- trigonal magnesium manganese telluride MgMnTe2 (space group P3m1): PET-OMat-S+D3(BJ) (machine-learned potential) (remark: not the ground state) lowest Γ-point phonon frequency excluding acoustic modes (imaginary reported as negative) 30.45 1/cm
- trigonal gold aluminum selenide AuAlSe2 (space group P-3m1): MACE-MPA-0 (machine-learned potential) lowest Γ-point phonon frequency excluding acoustic modes (imaginary reported as negative) -54.33 1/cm
- hexagonal ZrNbS2Te2 (space group P-6m2): rVV10 lowest Γ-point phonon frequency excluding acoustic modes (imaginary reported as negative) -50.32 1/cm
- In3GaSe4 (space group I-42m), +1% biaxial strain in the (001) plane: r2SCAN meta-GGA lowest Γ-point phonon frequency excluding acoustic modes (imaginary reported as negative) -42.68 1/cm
- tetragonal NbSF2 (space group P4/mmm), biaxial ε_∥ = -4.5%, (001) plane: DFT (PBEsol) lowest Γ-point phonon frequency excluding acoustic modes (imaginary reported as negative) 157.7 1/cm
- cubic thorium boride ThB6 (space group Pm-3m), (001) plane strained biaxially by +1.6%, remaining dimensions unchanged: MACE-MPA-0 (machine-learned potential) lowest Γ-point phonon frequency excluding acoustic modes (imaginary reported as negative) 68.74 1/cm
- hexagonal WSi2, biaxial ε_∥ = -3%, (0001) plane: MACE-MPA-0+D3(BJ) (machine-learned potential) lowest Γ-point phonon frequency excluding acoustic modes (imaginary reported as negative) 133.7 1/cm
- tetragonal intermetallic MgAg6Zn (space group P4/mmm): PET-OMAD-S (machine-learned potential) lowest Γ-point phonon frequency excluding acoustic modes (imaginary reported as negative) 77.32 1/cm
- Pt4Au3 (space group R3m): EAM (force field) lowest Γ-point phonon frequency excluding acoustic modes (imaginary reported as negative) 21.04 1/cm
- rhombohedral gallium aluminum phosphide GaAlP2 (space group R3m), biaxial ε_∥ = +3.6%, (0001) plane: DFT (PBEsol) lowest Γ-point phonon frequency excluding acoustic modes (imaginary reported as negative) 91.78 1/cm
- monoclinic Al4SbPAs2 (space group Pm), biaxial ε_∥ = -3%, (001) plane: PET-OMat-S (machine-learned potential) lowest Γ-point phonon frequency excluding acoustic modes (imaginary reported as negative) 46.92 1/cm
- trigonal Hg2SSe (space group P3m1): Stillinger-Weber (force field) lowest Γ-point phonon frequency excluding acoustic modes (imaginary reported as negative) 18.18 1/cm
- trigonal Al2AsSb (space group P3m1), biaxial ε_∥ = -3%, (0001) plane: PET-OMat-S (machine-learned potential) lowest Γ-point phonon frequency excluding acoustic modes (imaginary reported as negative) 33.38 1/cm
- orthorhombic NbTaCN (space group Pmm2): DFT (PBE) lowest Γ-point phonon frequency excluding acoustic modes (imaginary reported as negative) 163.2 1/cm
- K2PdC2 (space group P-3m1), +2.4% uniaxial strain along [0001]: DFT (PBE) lowest Γ-point phonon frequency excluding acoustic modes (imaginary reported as negative) 53.47 1/cm
- Cd2ZnTe3 (space group Imm2), +1.5% uniaxial strain along [001]: DFT (PBEsol) lowest Γ-point phonon frequency excluding acoustic modes (imaginary reported as negative) 36.11 1/cm
- orthorhombic titanium silicide TiSi (space group Cmmm), -2.4% uniaxial deformation along [001], cell otherwise fixed: DFT-LDA lowest Γ-point phonon frequency excluding acoustic modes (imaginary reported as negative) 161.9 1/cm
- RuSi (space group P213), on the lattice of FeSi: MACE-MPA-0 (machine-learned potential) lowest Γ-point phonon frequency excluding acoustic modes (imaginary reported as negative) 207.3 1/cm
- B2 GaCo (space group Pm-3m), biaxial ε_∥ = -1.5%, (001) plane: r2SCAN meta-GGA (remark: doubtful: differences from other cells or methods may come from unequal k-meshes, smearings or other settings) lowest Γ-point phonon frequency excluding acoustic modes (imaginary reported as negative) 244.7 1/cm
- WTi3Si4 (space group Pm): MACE-MPA-0 (machine-learned potential) lowest Γ-point phonon frequency excluding acoustic modes (imaginary reported as negative) 108.9 1/cm
- rhombohedral mercury zinc sulfide HgZnS2 (space group R3m), keeping the HgZnSe2 lattice: DFT-LDA lowest Γ-point phonon frequency excluding acoustic modes (imaginary reported as negative) 44.96 1/cm
- tetragonal barium indium vanadium oxide Ba2InVO6 (space group P4/mmm): PET-MAD-S 1.6 (machine-learned potential) lowest Γ-point phonon frequency excluding acoustic modes (imaginary reported as negative) -455.2 1/cm
- rhombohedral Al2PAs (space group R3m), biaxial ε_∥ = +1.5%, (0001) plane: DFT (PBEsol) lowest Γ-point phonon frequency excluding acoustic modes (imaginary reported as negative) 86.64 1/cm
- tetragonal Li4BN2Cl (space group P4/mmm): DFT (PBEsol) lowest Γ-point phonon frequency excluding acoustic modes (imaginary reported as negative) 163.1 1/cm, average high-frequency dielectric constant 2.506, static refractive index n(0) averaged over directions 1.583, birefringence Δn (n_e − n_o) -0.118